First-principles data

Compound & Space group & Case & Theory & Remark & Result \\
\hline
Ti2AlC & P63/mmc & Cu on C's site & RPBE on r2SCAN geometries & not checked against measurements & solution energy (against bulk Cu and diamond) 5.53 eV \\
one Cr atom on free-standing monolayer 1T-HfS2 with one S vacancy in the upper face & - & at the transition state for passing through & r2SCAN+rVV10 & - & height above the sheet's mid-plane 0.10 Å; Bader charge of Cr 0.42 e; shortest Cr-S distance 2.46 Å; shortest Cr-Hf distance 2.62 Å; deformation energy of the sheet 0.66 eV \\
alpha-quartz SiO2 & P3221 & C on O's site next to Mg on Si's site, charge -1, spin 1/2, about C1 symmetry & HSE06 & - & net spin on all the C atoms 0.75 electrons; net spin on all the Mg atoms 0.00 electrons; net spin on all the O atoms 0.17 electrons; net spin on all the Si atoms 0.07 electrons \\
W in place of one Zr atom 4.3 Å below the Si-terminated ZrSi2(021) surface & - & axes c < a < b & rev-vdW-DF2 & - & height of W above the clean surface's top atoms -4.41 Å; displacement of W from the lattice site 0.14 Å; distance from W to the nearest Si 2.64 Å; Bader charge of W 0.29 e; largest displacement of a host atom 0.15 Å \\
bare Ru(0001) slab & - & (1-ethyl-1,4-cyclohexadiene)(ethylbenzene)ruthenium adsorbed on a full inhibitor layer of butylphosphonic acid (bound by BuPO3H2 → PC4H10O3* + ½ H2; 5.7 per nm²), less one molecule per cell,, 1.57 nm² supercell & rev-vdW-DF2//r2SCAN+rVV10 & not checked against measurements; the reference layer relaxed to a lower form & molecular adsorption energy (negative if bound) -0.66 eV \\
polar orthorhombic (Pca21) HfO2 with Sn on 3.12% of the cation sites & - & stress-free, one quasi-random Hf31SnO64 cell, single domain, axis 1 the long one and 3 along the polarization as counted from fluorite & PBEsol & not checked against measurements & elastic constant C44 91 GPa; elastic constant C55 90 GPa; elastic constant C66 132 GPa \\
vitreous Si$_4$O$_5$N$_2$ & - & reaction Si-N + HF → Si-F + H-N of one molecule with one Si-N bond, at one 1.84 Å bond picked for a low product, with the attacked Si bonded to 3 O and 1 N, and the leaving N to 3 Si at angles of 110° and 142° to the bond, at the transition state & r2SCAN+rVV10 & a learned potential made the glass & distance from the attacked Si to the leaving N 2.04 Å; distance from the attacked Si to the molecule's F 2.21 Å; distance from the molecule's F to the transferred H 1.03 Å; distance from the leaving N to the transferred H 1.46 Å \\
gas-phase reaction [Mg(SH)2]2 → 2 Mg(SH)2 & - & - & a collision-limit estimate on ωB97M-V//PBE0-D3(BJ) & not checked against measurements & log10 of an upper bound on the high-pressure rate constant in s⁻¹ (200 °C) -0.6; log10 of an upper bound on the high-pressure rate constant in s⁻¹ (300 °C) 2.7; log10 of an upper bound on the high-pressure rate constant in s⁻¹ (400 °C) 5.1 \\
Cl/Si(001)-(2×1) & - & reaction PH3(g) + Cl* → PH2* + HCl(g) (exchange with a surface group; the two bonds swap partners) at a surface Ge atom next to Ge, 2.36 nm² surface cell & rev-vdW-DF2//r2SCAN+rVV10 & not checked against measurements; includes a rearrangement after desorption & desorption energy of the gaseous product -0.31 eV \\
BAs & F-43m & (111)[11-2] shear loading, all other σ$_{ij}$ = 0 & r2SCAN & - & distance between the B-As neighbours that the load stretches most (at 0% shear strain) 2.072 Å; distance between the B-As neighbours that the load stretches most (at 1.4% shear strain) 2.073 Å; distance between the B-As neighbours that the load stretches most (at 3.5% shear strain) 2.074 Å; distance between the B-As neighbours that the load stretches most (at 7% shear strain) 2.079 Å; distance between the B-As neighbours that the load stretches most (at 10.5% shear strain) 2.086 Å; distance between the B-As neighbours that the load stretches most (at 14% shear strain) 2.095 Å \\
gaseous RhF & - & name: rhodium monofluoride & binary-encounter-Bethe (BEB) theory on Hartree-Fock orbitals with an ωB97M-V threshold & not checked against measurements; Hartree-Fock's electronic state may differ from DFT's & total electron-impact ionization cross section at 10 eV 0.0310 Å²; total electron-impact ionization cross section at 12 eV 0.252 Å²; total electron-impact ionization cross section at 15 eV 0.963 Å²; total electron-impact ionization cross section at 20 eV 2.40 Å²; total electron-impact ionization cross section at 30 eV 4.33 Å²; total electron-impact ionization cross section at 50 eV 6.01 Å² \\
F substituting for S in free-standing monolayer 2H-MoS$_2$ & - & - & rev-vdW-DF2 & a lower bound, as the guest's own compounds aren't counted; not checked against measurements & formation energy when neutral (Mo-rich, with F from F2 gas) -1.74 eV; formation energy when neutral (S-rich, with F from F2 gas) -0.40 eV \\
Si(100)-(2×1) with H-Si-Si-H surface dimers (one H per dimer atom) & - & reaction HfCp2Cl2 → Hf(C5H5)2Cl* + Cl* (opening one of the surface's Si-Si bonds; HfCp2Cl2 = dichlorobis(cyclopentadienyl)hafnium), 1.18 nm² supercell & optB88-vdW//r2SCAN+rVV10 & not checked against measurements & reaction energy (from the separated reactants to the adsorbed products) -0.06 eV \\
aqueous half-reaction [Co(CH2N5)(H2O)5]²⁺ + e⁻ ⇌ [Co(CH2N5)(H2O)5]⁺ & - & ligand, in any protonation state: 5-aminotetrazolate & r2SCAN-D4/SMD//B3LYP-D4 with 12 explicit outer waters & the method's mean absolute error on like measurements is 0.30 V; a ligand is largely a radical, so the oxidation state is only formal & standard reduction potential vs SHE 1.42 V \\
gas-phase reaction SnCl3(OAc) → SnCl3 + OAc & - & - & PBE0-D3(BJ) & - & shortest Sn-O distance to the leaving ligand in the reactant 2.097 Å; longest Sn-O distance to the leaving ligand in the reactant 2.253 Å; total Wiberg-Mayer bond order to the leaving ligand 0.74; Bader charge on the leaving ligand in the reactant -0.59 e; electronic dissociation energy to unrelaxed fragments 353 kJ/mol \\
surface reaction CHCO_ads → CH_ads + CO_ads over Mo(110) & - & - & r2SCAN+rVV10//rev-vdW-DF2 & not checked against measurements & reaction energy (each species adsorbed separately) -0.32 eV \\
gas-phase ion-pair formation e⁻ + GaH(NMe2) → Ga(NMe2)⁺ + H⁻ + e⁻ & - & - & ωB97M-V//ωB97X-D3(BJ) & not checked against measurements & thermochemical threshold energy at 0 K 7.87 eV \\
the gas-phase ion-pair formation e⁻ + GaMe(vinyl) → GaMe⁺ + C2H3⁻ + e⁻ & - & - & PBE0-D3(BJ)//ωB97X-D3(BJ) & not checked against measurements & thermochemical threshold energy at 0 K 8.98 eV \\
F_O defect in a-In-Ga-Zn-O with a cation ratio of In:Ga:Zn = 4:1:1 & - & O site, first coordination shell in the undefected structure: 3 In at 2.11, 2.11, 2.11 Å & r2SCAN & a learned potential made the glass; not checked against measurements; one site in one model; may include the glass's own relaxation; in a larger cell the conduction band may take its electrons & transition level below conduction band (+1/-1) -1.06 eV \\
carbon at a Σ3 (112)[1-10] symmetrical tilt grain boundary in face-centered cubic copper & - & interstitial solute, 1.6×10¹⁴ atoms/cm² & PBEsol + Landauer transport & the same calculation in r2SCAN missed its lab check on pure metals' clean boundaries; may not be converged & specific resistance added to the clean boundary's 0.181 fΩ m²; specific resistance 0.285 fΩ m²; mean electron reflection probability 24.3 %; Landauer conductance per area 0.8536 ×10¹⁵ S/m² \\
In-doped monoclinic HfO$_2$ (P21/c) with In on 6.25% of cation sites and charge-compensating vacancies on 1.56% of O sites & - & ε$_{xx}$ = ε$_{yy}$ = 0% referred to the polar phase's (111) plane, this phase's own lowest-energy orientation, one SQS realization, Hf$_{30}$In$_2$O$_{63}$ & r2SCAN+rVV10 & not checked against measurements; the monoclinic phase is strongly distorted & mean static permittivity (at fixed strain) 24.9; static permittivity normal to the film (at fixed strain, with its long axis at about 55° to the film's normal, its twofold axis at about 55° to the film's normal and the normal within its acute angle) 20.6; mean optical permittivity 4.53; lowest principal static permittivity (at fixed strain) 15.2; middle principal static permittivity (at fixed strain) 22.0; highest principal static permittivity (at fixed strain) 37.4 \\
AlN & P6$_3$mc & sodium interstitial at the I$_2$ intrinsic stacking fault on the (0001) plane, in the q = +1 charge state & r2SCAN & - & Bader charge of Na (on the lowest site in the fault) 0.75 e; distance from Na to its nearest atom (on the lowest site in the fault) 2.115 Å; Bader charge of Na (far from the fault) 0.76 e; distance from Na to its nearest atom (far from the fault) 2.097 Å \\
HfSiO4 & I41/amd & N on O's site, charge -1, atom: O with 1 Si at 1.64 Å and 2 Hf at 2.06 to 2.30 Å, 2.5 Å from the defect & r2SCAN ΔSCF & such values missed their lab check & core-level O 1s binding-energy shift (relative to the perfect crystal) -0.71 eV; initial-state part of the O 1s shift (relative to the perfect crystal) -0.60 eV; final-state (screening) part of the O 1s shift (relative to the perfect crystal) -0.11 eV \\
gas-phase ion-pair formation e⁻ + TiCpH3 → TiH3⁺ (rearranged) + Cp⁻ + e⁻ & - & - & CCSD(T)//ωB97X-D3(BJ) & not checked against measurements; some of this molecule's thresholds have a large triples correction & thermochemical threshold energy at 0 K 9.69 eV \\
TaRuB & Pmma & relaxed using the r2SCAN functional, b the shortest axis and a the longest & LAK + Boltzmann transport with a constant relaxation time & the same calculation in r2SCAN missed its lab check on Hall coefficients for a constant mean free path; a component's sign depends on the scattering that is assumed; so anisotropic that a polycrystal's value can lie far from the mean & ordinary weak-field Hall coefficient at 295 K (negative if electron-like) (field along a) 0.155 ×10⁻¹⁰ m³/C; ordinary weak-field Hall coefficient at 295 K (negative if electron-like) (field along b) -8.06 ×10⁻¹⁰ m³/C; ordinary weak-field Hall coefficient at 295 K (negative if electron-like) (field along c) -1.90 ×10⁻¹⁰ m³/C; ordinary weak-field Hall coefficient at 295 K (negative if electron-like) (averaged over directions) -3.27 ×10⁻¹⁰ m³/C \\
monoclinic ZrO$_2$(-111) hydroxylated to 4.5 bridged OH groups/nm² & - & C atom (bonded to H, O and 2 C) of intact adsorbed iPrOH, at a coverage of 0.75/nm² & r2SCAN ΔSCF on r2SCAN+rVV10 geometries & not checked against measurements; a bond of the surface opens & core-level C 1s binding-energy shift (relative to C bonded to H, O and 2 C in gaseous iPrOH) -0.89 eV; initial-state part of the C 1s shift (relative to C bonded to H, O and 2 C in gaseous iPrOH) 0.58 eV; final-state (screening) part of the C 1s shift (relative to C bonded to H, O and 2 C in gaseous iPrOH) -1.47 eV \\
YAl$_3$N$_4$ & Cm & Zn replacing Al, chemically ordered alloy, 2a site, 4 N neighbors, mean bond length 1.96 Å & r2SCAN & this charge state isn't settled & distance from the Zn atom to its nearest neighbour, N (charge +3) 1.91 Å; displacement of the Zn atom from the lattice site (charge +3) 0.71 Å; distance from the Zn atom to its nearest neighbour, N (charge 0) 2.05 Å; displacement of the Zn atom from the lattice site (charge 0) 0.08 Å; distance from the Zn atom to its nearest neighbour, N (charge -1) 2.07 Å; displacement of the Zn atom from the lattice site (charge -1) 0.04 Å \\
the gas-phase reaction InCp + HF → InF + CpH & - & - & r2SCAN-D4//PBE0-D3(BJ) & not checked against measurements & reaction enthalpy at 298 K 11.0 kJ/mol \\
amorphous HfO$_2$ surface with OH at an areal density of 6.7 nm⁻² & - & Mo atom (bonded to 2 O and 2 Cl, and to 2 O of the surface) of intact adsorbed MoO2Cl2, at a coverage of 0.84/nm² & r2SCAN on r2SCAN+rVV10 geometries & one small patch, and a learned potential made the glass & Bader charge of Mo (ground state) 2.62 e \\
gaseous W(PH3) & - & name: (phosphine)tungsten & binary-encounter-Bethe (BEB) theory on Hartree-Fock orbitals with an ωB97M-V threshold & not checked against measurements; its ionization threshold is unsure; Hartree-Fock's electronic state may differ from DFT's; a ground state's spin is unsure & electron-impact ionization rate coefficient (Maxwellian electrons, kT = 2 eV) 2.2e-15 m³/s; electron-impact ionization rate coefficient (Maxwellian electrons, kT = 3 eV) 9.3e-15 m³/s; electron-impact ionization rate coefficient (Maxwellian electrons, kT = 5 eV) 3.5e-14 m³/s; electron-impact ionization rate coefficient (Maxwellian electrons, kT = 10 eV) 1.2e-13 m³/s \\
4H-SiC & - & Al replacing C, 4H, hexagonal C site, charge state -1 & HSE06 (partly with r2SCAN force constants) + T-matrix & not checked against measurements; the defect's scattering is probably a little low; a weak resonance can come from the cell's size; from a small supercell, whose images affect the defect strongly & resonant phonon-scattering frequency 5.9 THz \\
Co(0001) (clean surface) & - & Cl atom (in C3H7ClSi; bonded to Si, and to Co of the surface) of reacted Si(nPr)Cl3 (split into C3H7ClSi (on Co) and 2 × Cl (on Co)), at a coverage of 1.19/nm² & r2SCAN ΔSCF on r2SCAN+rVV10 geometries & its lab check passed, but had no case like this; other products may be lower & core-level Cl 2p3/2 binding energy (from the Fermi level, calibrated to one measured line) 198.74 eV \\